r2SCAN+rVV10 gives SiP [P3̄m1] a formation energy of -0.16 eV/atom. Experiment gives SiP (Cmc21) a formation enthalpy of -15 kcal/mol.
r2SCAN predicts that Li2CaO [P4/nmm] has a volume of 17.2 Å³/atom.
r2SCAN+rVV10, with independent particles predicts that Ag₃PS₄ [Pmn2₁] (gap: own, wavelength: 193, period: 100, width: 30, height: 150) has a film's refractive index n at 193 nm of 2.24 and a film's extinction coefficient k at 193 nm of 1.45.
r2SCAN predicts that ThP [P6₃/mmc] (NM calculation) has a calculated band gap of 0.00 eV. Experiment gives ThP (rocksalt, Fm-3m) a band gap of 0 eV (metallic, no gap).
HSE06 predicts that BaY₄Ge₃Si₂O₁₇ [P2₁/m] has a calculated least direct gap of 5.97 eV, a density of 4.56 g/cm³ and an energy above competing phases of 10 meV/atom.
r2SCAN+rVV10 predicts that V₂O₅(110) [I4/mmm] has an ionization potential of 7.10 eV.
r2SCAN+rVV10 gives ordered Cs₂Te₁.₅S₁.₅(201) [P2₁] a surface energy of 0.31 J/m2.
r2SCAN gives MgAl10O16 [R3m] a density of 3.64 g/cm³, an energy above competing phases of 30 meV/atom and a cohesive energy of 6.34 eV/atom.
r2SCAN with spin-orbit coupling, by independent particles and with the shift to HSE06's gap, at long wavelengths gives MgBe₇Te₈ [C2] (gap: HSE06, wavelength: 635, thickness: 500) a long-wave refractive index by independent particles with spin-orbit coupling of 2.58 and a long-wave birefringence by independent particles with spin-orbit coupling of 0.004.
r2SCAN gives Pd2CuZn2Al [P212121] a calculated band gap of 0.00 eV.
r2SCAN+rVV10 predicts that Pd₅SnTe₂ [I4/mmm] has a magnetic moment of 0.00 μB/atom.
r2SCAN+U predicts that Ni₄V₂O₉(101̄3) [P3̄c1] (remark: may be polar) has a surface energy of 1.24 J/m2.